Computed values

Compound, Symmetry, Method, Result
CuMg3Sr, No. 221, DFT (r2SCAN), bare plasma frequency ω_pl 4.49 eV; Fermi velocity v_F (rms) 6.62 ×10⁵ m/s; ρ_0 × λ 17.4 ×10⁻¹⁶ Ω m²; degree of transport spin polarisation 35 %
Al2In2RhSr, No. 51, DFT (r2SCAN), "bare plasma frequency ω_pl 3.59 eV; Fermi velocity v_F (rms) 7.06 ×10⁵ m/s; ρ_0 × λ 28.3 ×10⁻¹⁶ Ω m²; ω_p,min 2.84 eV; maximum plasma frequency 4.46 eV; ρλ along the most favorable axis 18.8 ×10⁻¹⁶ Ω m²"